{"formula": "HF + F3Si-OSiF3 reaction", "xc": "MP2 (PySCF, basis: jun-cc-pV(Q+d)Z)", "reaction energy [eV]": -0.150}
{"formula": "C at film void site 3 (neighbors Ti ×1, Si ×3) in a-Ti0.50Si0.50/Si contact stack sample #1", "xc": "r²SCAN (VASP, relaxed)", "E_seg (bulk → site) [eV]": -0.07, "change in electron Schottky barrier height [eV]": 0.017, "ΔV (doped − undoped) [Å3]": 4.02}
{"formula": "O_ads on Ni(111) (O2 dose 220 L, dosing temperature 200 K)", "xc": "kinetic Monte Carlo on r²SCAN (VASP)", "oxygen surface coverage [ML]": 0.48}
{"formula": "P substituting for Ge in an amorphous Ti0.62(Si,Ge)0.38 contact film on Si0.5Ge0.5 (sample 1, site 7, 8 Ti and 1 Si neighbors)", "xc": "r²SCAN", "ΔV (doped − undoped) [Å3]": -2.44, "energy retained once the dopant has been removed [eV]": 0.00016, "size of the volume change retained after the dopant is taken out [Å3]": 0.11}
{"formula": "O2 on the Rh(111) surface with 3/4 monolayer of preadsorbed oxygen", "xc": "BEEF-vdW (Quantum ESPRESSO)", "O2 dissociation activation energy Ea [eV]": 1.17, "ΔE for dissociative adsorption of O2 [eV]": -0.59, "work function of the surface before the arrival of O2 [eV]": 6.85}
{"formula": "oxygen on a monolayer of Nb on Rh on Nb(110) at -2% strain", "xc": "r²SCAN (VASP, free layers: 3, layers: 6)", "oxygen adsorption energy (θ = 1/4 ML) [eV]": -5.42, "E_ads(O) from 1/4 to 1/2 ML [eV]": -4.79}
{"formula": "Al_Si at the a-Ti0.50(Si,Ge)0.50/Si0.5Ge0.5 contact (sample 3, plane 2, site 2, neighbours: 2 Ge, 2 Si)", "xc": "r²SCAN (our DFT code, on VASP's structure)", "E_seg (bulk → site) [eV]": -0.53, "change in electron Schottky barrier height [eV]": 0.210}
{"formula": "Σ13(320) grain boundary in rhodium with oxygen replacing the host atom at the compressed site", "xc": "r²SCAN (CP2K, on a learned potential's structure, mesh ang: 28, transmission mesh ang: 130)", "resistance-area product [fΩ m²]": 0.359}
{"formula": "P for Si in the film (site 2, with 4 Co and 2 Si as neighbours) at a contact of amorphous Co0.50Si0.50 on Si, sample 1", "xc": "r²SCAN (VASP, unrelaxed, k points: 4)", "E_seg (bulk → site) [eV]": -0.13, "change in electron Schottky barrier height [eV]": -0.04}
{"formula": "boron impurity occupying silicon site 1 in plane 2, surrounded by 4 Si, at an amorphous Ti0.50Si0.50 contact on silicon (sample 26)", "xc": "HSE06 + spin-orbit coupling", "E_seg (bulk → site) [eV]": -0.83, "change in electron Schottky barrier height [eV]": 0.162}
{"formula": "O* on the Re monolayer of Re/Ir/Pd(111) with -4.9% applied strain", "xc": "PET-MAD (a learned potential, free layers: 5, layers: 8)", "oxygen adsorption energy (θ = 1/4 ML) [eV]": -3.74, "E_ads(O) from 1/4 to 1/2 ML [eV]": -3.82, "differential Ead of O (θ from 1/2 to 1 ML) [eV]": -3.48, "perpendicular O vibrational frequency at 1/4 ML [1/cm]": 555}
{"formula": "Σ19(116) grain boundary in Cu with substitutional O at the tight site", "xc": "r²SCAN", "GB expansion eGB [Å]": 0.435, "resistance-area product [fΩ m²]": 0.365}
{"formula": "Σ = 3 (111) boundary in iridium with one P_Ir per 3× cell at the site of large free volume", "xc": "PET-MAD (a learned potential)", "segregation energy per point defect [eV]": 0.0900, "GB energy [J m⁻²]": 0.15, "GB expansion eGB [Å]": 0.680}
{"formula": "Σ5(310) grain boundary in molybdenum with sulfur atoms occupying interstices 1 and 3", "xc": "HSE06 (our DFT code, on a learned potential's structure, mesh ang: 24)", "segregation energy per point defect [eV]": -2.65}
{"formula": "the insertion of AlBr into H3C-SiH3", "xc": "CCSD(T) at the basis limit", "barrier to insertion [kJ/mol]": 175.55, "product energy relative to separated reactants [kJ/mol]": -70.52, "singlet–triplet separation of the inserting reagent [kJ/mol]": 277.34}
{"formula": "oxygen on Ru(0001), after 1.38 L of O2 at 350 K", "xc": "BEEF-vdW (VASP)", "chemisorption energy of the last oxygen atoms added [eV]": -2.12, "E_ads,avg(O) [eV]": -2.63}
{"formula": "a (10-11) grain boundary in Ru with C in hole 1", "xc": "r²SCAN (CP2K, on a learned potential's structure, f shell: True, mesh ang: 40, transmission mesh ang: 180)", "resistance-area product [fΩ m²]": 0.623}
{"formula": "As hopping along Si¹⁺-Si²⁺-O at a Si(110)/SiO2 interface, model C (entry 38: Si-Si 2.36 Å, Si-O-Si 139°) at -1.2% strain", "xc": "HSE06 (VASP, on relaxed structures, arrangements: 3)", "E_final − E_initial for the jump [eV]": 0.580}
{"formula": "selenium impurity occupying silicon site 1 in plane 2, surrounded by 4 Si, at an amorphous Ti0.50Si0.50 contact on silicon (sample 19)", "xc": "r²SCAN (our DFT code, on VASP's structure)", "E_seg (bulk → site) [eV]": -1.90, "change in electron Schottky barrier height [eV]": -0.236}
{"formula": "oxidative addition of the H3Si–SiH3 bond to SiH2", "xc": "MP2 (Psi4, basis: jun-cc-pV(Q+d)Z)", "product energy relative to separated reactants [kJ/mol]": -241.48}
{"formula": "a Σ3(112) grain boundary in Cu with S for its roomy atom", "xc": "r²SCAN (CP2K, on a learned potential's structure, mesh ang: 28, transmission mesh ang: 130)", "resistance-area product [fΩ m²]": 0.912}
{"formula": "Sn for Si in the film (site 7, with 7 Ti and 1 Si as neighbours) at a contact of amorphous Ti0.50Si0.50 on Si, sample 15", "xc": "r²SCAN", "ΔV (doped − undoped) [Å3]": 3.16, "energy retained once the dopant has been removed [eV]": 0.0060, "size of the volume change retained after the dopant is taken out [Å3]": 0.73}
{"formula": "C hopping along O-Si⁴⁺-O in amorphous SiO2, model A (around 100: Si-O-Si 144° and 140°) at +0.2% strain", "xc": "HSE06 (CP2K, on relaxed structures, arrangements: 3, mesh: 1, test path: True)", "E_mig [eV]": 2.44}
{"formula": "O2 on Pt(111) precovered with 1/2 ML O under +2% strain", "xc": "r²SCAN (VASP)", "O2 dissociation activation energy Ea [eV]": 1.3, "ΔE for dissociative adsorption of O2 [eV]": -0.52, "work function of the surface before the arrival of O2 [eV]": 6.08}
{"formula": "O_ads on Os(0001) (O2 dose 100 L, dosing temperature 300 K)", "xc": "BEEF-vdW (VASP)", "chemisorption energy of the last oxygen atoms added [eV]": -1.65, "E_ads,avg(O) [eV]": -2.03}
{"formula": "phosphorus impurity occupying silicon site 1 in plane 2, surrounded by 4 Si, at an amorphous Ni0.50Si0.50 contact on silicon (sample 3)", "xc": "r²SCAN", "ΔV (doped − undoped) [Å3]": -0.849, "energy retained once the dopant has been removed [eV]": 0.00082, "size of the volume change retained after the dopant is taken out [Å3]": 0.35}
{"formula": "the insertion of Si(NH2)(GeH3) into H3Si-SH", "xc": "HSE06 (Psi4)", "barrier to insertion [kJ/mol]": 12.03}
{"formula": "elementary S diffusion step along Si⁰→Si²⁺→Ge (Ge-for-O substitution) at the interface of SiO2 with (001)-oriented silicon (model B, entry 45, 2.33 Å Si–Si bond, 149° Si–O–Si angle) under an applied strain of +0.4%", "xc": "PET-MAD (a learned potential)", "formation energy referenced to the atom in crystalline Si [eV]": -0.92}
{"formula": "tin impurity occupying silicon site 1 in plane 4, surrounded by 4 Si, at an amorphous Zr0.50Si0.50 contact on silicon (sample 2)", "xc": "r²SCAN (our DFT code, on VASP's structure, spin orbit: False)", "E_seg (bulk → site) [eV]": 0.07, "change in electron Schottky barrier height [eV]": -0.018}
{"formula": "the insertion of Al(NH2) into H3C-SiH3", "xc": "CCSD(T) at the basis limit", "barrier to insertion [kJ/mol]": 151.88, "product energy relative to separated reactants [kJ/mol]": -95.62, "singlet–triplet separation of the inserting reagent [kJ/mol]": 251.27}
{"formula": "Ru (10-13) grain boundary with C at interstitial site 1 and substitutional O at the tight site", "xc": "LDA (SIESTA, on a learned potential's structure, single-ζ)", "resistance-area product [fΩ m²]": 0.601}
{"formula": "In in a void of the film (site 1, with 4 Ti and 5 Si as neighbours) at a contact of amorphous Ti0.50Si0.50 on Si, sample 23", "xc": "r²SCAN", "ΔV (doped − undoped) [Å3]": 15.4, "energy retained once the dopant has been removed [eV]": 0.00034, "size of the volume change retained after the dopant is taken out [Å3]": 0.19}